Calculated properties

In4SnTeSe4 [R3m] by HSE06 hybrid DFT → computed direct band gap 0.72 eV
BaHgPb [P3m1] by r2SCAN meta-GGA → incompressibility 32 GPa